compound & space group & system & method & lattice thermal conductivity κ$_L$ of an individual 100 nm crystallite along the a axis [W/(m K)] & b-axis κ$_{ph}$ within one 100 nm crystallite [W/(m K)] & lattice thermal conductivity along the c axis within a single 100 nm grain [W/(m K)] \\
\hline
orthorhombic Sr$_2$Sb$_2$O$_5$ & Pnma & temperature: 300 K & r²SCAN & 1.0 & 2.6 & 2.3 \\
Zr2FeNiSb2 & R3m & at 600 K & r²SCAN & 6.0 & 6.0 & 6.1 \\